The reaction Rh(acac)3 → C15H20O6Rh* + H* (by C-H scission; Rh(acac)3 = tris(acetylacetonato)rhodium) on clean Cu(111) (lateral cell area: 1.48 nm²) was studied in r2SCAN+rVV10, where its Bader net atomic charge of the reacting Cu at the saddle point equals 0.15 e, its Bader net atomic charge of the reacting C at the saddle point equals -0.11 e and its Bader net atomic charge of the reacting H at the saddle point equals -0.10 e.